Simulation summary

Calculations on H-type La2Si2O7 (space group P-1) with DFT-LDA (remark: doubtful: it includes the strain energy of another functional's geometry) yield an E_form of -3.57 eV per atom.
With WC, we obtain for TiRhAs (space group Pnma, orthorhombic) (remark: doubtful: the average over energy may be far from the value at the Fermi level itself, and can even change the other way) a N(E) within ~0.4 eV of EF of 0.479 states/eV per atom.
With HSE, we obtain for a neutral Cu-on-Sn antisite (site 2 of 3) in Ni3Au2CuSn6 (space group P-3m1) (36-atom cell, from the pure elements) (remark: doubtful: it includes the strain energy of another functional's geometry) an energy of formation of 1.31 eV.
Calculations on RhNi3 (space group Pmmn) with PET-OMat-S (machine-learned potential) yield a Voigt–Reuss–Hill shear modulus of 79.50 GPa, a VRH-averaged elastic modulus E of 211.6 GPa, a νH of 0.331, a polycrystalline P-wave velocity of 5.652 km s⁻¹, a transverse acoustic velocity vT in polycrystalline form of 2.842 km s⁻¹ and a θD from elastic constants of 417.2 K.